Computed values

Task: estimate the r²SCAN result for NaNb3O8 (Pmmn).
Answer: position of the strongest infrared absorption band 515 1/cm, infrared intensity I_IR of the strongest IR-active phonon 4764 km/mol, ΣI_IR 15707 km/mol and ω_LO,max 1003 1/cm

Q: What does r2SCAN+U and HSE06 give for ZnCrRhO4 (Imma)?
A: The position of the strongest infrared absorption band is 497 1/cm, the infrared intensity I_IR of the strongest IR-active phonon is 1065 km/mol, the ΣI_IR is 3970 km/mol and the ω_LO,max is 686 1/cm.

Q: What does r²SCAN give for Sr3ZnPtO6 (R-3c)?
A: The position of the strongest infrared absorption band is 574 1/cm, the infrared intensity I_IR of the strongest IR-active phonon is 1473 km/mol, the ΣI_IR is 6033 km/mol and the ω_LO,max is 647 1/cm.

Task: estimate the r2SCAN+U and HSE06 result for SrLa2Fe2O7 (I4mm).
Answer: position of the strongest infrared absorption band 263 1/cm, infrared intensity I_IR of the strongest IR-active phonon 2405 km/mol, ΣI_IR 12279 km/mol and ω_LO,max 717 1/cm

Task: estimate the r2SCAN+rVV10 and r2SCAN result for smirnite (Bi2O2(TeO3)).
Answer: position of the strongest infrared absorption band 521 1/cm, infrared intensity I_IR of the strongest IR-active phonon 922 km/mol, ΣI_IR 7469 km/mol and ω_LO,max 767 1/cm

Task: estimate the r²SCAN result for Na2Sb4O7 (C2/c).
Answer: position of the strongest infrared absorption band 283 1/cm, infrared intensity I_IR of the strongest IR-active phonon 1090 km/mol, ΣI_IR 9140 km/mol and ω_LO,max 728 1/cm

Q: What does r²SCAN give for Ba2Mg3F10 (C2/m)?
A: The position of the strongest infrared absorption band is 450 1/cm, the infrared intensity I_IR of the strongest IR-active phonon is 378 km/mol, the ΣI_IR is 3786 km/mol and the ω_LO,max is 570 1/cm.

Q: What does r²SCAN give for La2ScInO6 (P21/c)?
A: The position of the strongest infrared absorption band is 336 1/cm, the infrared intensity I_IR of the strongest IR-active phonon is 1223 km/mol, the ΣI_IR is 9703 km/mol and the ω_LO,max is 632 1/cm.

Q: What does r²SCAN give for Nd3UO6Cl3 (P63/m)?
A: The position of the strongest infrared absorption band is 521 1/cm, the infrared intensity I_IR of the strongest IR-active phonon is 2164 km/mol, the ΣI_IR is 9618 km/mol and the ω_LO,max is 601 1/cm.

Task: estimate the r²SCAN result for Al(TeO3)F (P2_1/c).
Answer: position of the strongest infrared absorption band 631 1/cm, infrared intensity I_IR of the strongest IR-active phonon 812 km/mol, ΣI_IR 4522 km/mol and ω_LO,max 836 1/cm

Task: estimate the r²SCAN result for LaAuOSe (Cmme).
Answer: position of the strongest infrared absorption band 425 1/cm, infrared intensity I_IR of the strongest IR-active phonon 855 km/mol, ΣI_IR 2725 km/mol and ω_LO,max 514 1/cm

Task: estimate the r²SCAN result for CuGa5S8 (P-42m).
Answer: position of the strongest infrared absorption band 297 1/cm, infrared intensity I_IR of the strongest IR-active phonon 899 km/mol, ΣI_IR 4175 km/mol and ω_LO,max 398 1/cm